Calculated properties

[HSE06-D3(BJ)//r2SCAN+rVV10] α-quartz SiO2(0001) with a silanol number of 9.7 OH/nm² (all geminal), etch step (*O)Si(OH)3 + H2O(g) + H2O(g) → *OH + H2O(g) + Si(OH)4(g) (H2O breaking the last Si-O back bond, with a second H2O as the proton's relay; once the site has reacted with 1 H2O), 1.44 nm² cell (remark: not checked against measurements; a better way to the gas may need less): desorption energy of both gaseous products = 2.17 eV